Computed values

Crystal; System; Theory; Remark; Result
hydroxylated monoclinic HfO2(-111), with 2.3 terminal OH and 2.3 bridging OH per nm²; reaction OH* + MeSO3H → O3SMe* + H2O (surface group's replacement), 1.31 nm² cell; rev-vdW-DF2//r2SCAN+rVV10; "not checked against measurements; no saddle was found; the barrier from the intact adsorbed state is unknown"; overall barrier height, largest energy difference between any state and a later, higher one, counting desorption 1.15 eV
reaction intermediate for Sc–O bond cleavage by F⁻ in ScF2(H2O)-OSc(OH)2(H2O) (Sc2O3 cluster model) in aqueous solution; "3 further explicit waters, etchant at 1 mol/L, a path on which the metal first binds the new group; at this point: with the bond whole and a new group other than water on the metal"; B3LYP-D4/C-PCM; -; Sc–O distance to the leaving group 2.150 angstrom
InP (F-43m) with Mg on 1.56% of the In sites (3.1×10²⁰ cm⁻³); periodic array of neutral dopants, at the undoped r2SCAN+rVV10 lattice, no spin-orbit coupling; r²SCAN; not checked against measurements; E_V − E_F (undoped host with the same number of holes in jellium) 0.112 eV
an isolated pair of neutral Na and Zn atoms; lowest electronic state found, spin-unrestricted; scalar-relativistic r2SCAN; -; "expectation value of the S² operator with the atoms 0.15 Å apart 0.76; expectation value of the S² operator with the atoms 0.2 Å apart 0.76; expectation value of the S² operator with the atoms 0.25 Å apart 3.76; expectation value of the S² operator with the atoms 0.3 Å apart 0.75; expectation value of the S² operator with the atoms 0.35 Å apart 0.75; expectation value of the S² operator with the atoms 0.4 Å apart 0.75"
low-density amorphous InGaZnO4 (5.53 g/cm³); "O atom (neighbours In at 2.05 Å (which has 5 O), In at 2.05 Å (4 O), In at 2.19 Å (6 O); 3.08 Å from the defect) at an O vacancy holding one H (charge 0; as H on metal; the missing O was bonded to 2 In and 1 Zn; nearest metals In at 1.9 Å, In at 2.3 Å, Zn at 2.4 Å, In at 3.2 Å and Zn at 3.3 Å)"; HSE06 on r2SCAN geometries; "a learned potential made the glass; this form is never the stable one in HSE06"; "s-like net spin within the atom's PAW radius 0.005 electrons; p-orbital spin population in the atom's PAW sphere 0.082 electrons"
polar orthorhombic (Pca21) Hf0.5Zr0.5O2 with Eu on 6.25% of the cation sites and compensating vacancies on 1.56% of the O sites; stress-free, one quasi-random Hf15Zr15Eu2O63 cell, single domain, axis 1 the long one and 3 along the polarization as counted from fluorite; LDA; not checked against measurements; "elastic stiffness constant C11 391 GPa; elastic stiffness constant C22 383 GPa; elastic stiffness constant C33 370 GPa; elastic stiffness constant C23 131 GPa; elastic stiffness constant C13 131 GPa; elastic stiffness constant C12 163 GPa"
Si-rich a-SiN:H with 13 at.% H (Si52N56H16 model); one H2O molecule, at the minimum-energy site of one simulation cell, centre 2.38 Å from the closest atom of the guest-free glass, closest contact H···N = 2.06 Å; PBE0-D3(BJ) on r2SCAN+rVV10 geometries; "not checked against measurements; the glass is a bond-switching model; for the intact gas, which may also react with the glass"; incorporation energy E_inc (free-gas reference, negative means bound) -0.47 eV
saddle point for the gas-phase MoO2F2 + CH3OH → MoO(CH3O)(OH)F2 addition; reaction path with 2S+1 = 1; ωB97X-D3(BJ); -; "H-O distance (breaking bond) 1.26 angstrom; Mayer bond order of the breaking H–O bond 0.38; length of the forming Mo–O bond 2.07 angstrom; Mayer bond order between the bond-forming Mo and O atoms 0.61; length of the forming H–O bond 1.18 angstrom; Mayer bond order between the bond-forming H and O atoms 0.51"